Simulation summary

PBE0-D3(BJ) run on gas-phase reaction YCl2(SH) → YCl2 + SH (remark: not checked against measurements) finished: bond dissociation enthalpy at 298 K = 387.5 kJ/mol, reaction entropy change at 298 K, 1 bar = 137 J/(mol K)
PBE0-D3(BJ) run on gas-phase reaction GaCl2(NEtMe) → GaCl2 + NEtMe (remark: not checked against measurements) finished: bond dissociation enthalpy at 298 K = 292.3 kJ/mol, reaction entropy change at 298 K, 1 bar = 186 J/(mol K)